{"formula": "Sr2CaAl7", "sg": "No. 115", "xc": "HSE06", "density of states within about 0.4 eV of the Fermi level [states/eV per atom]": 0.303}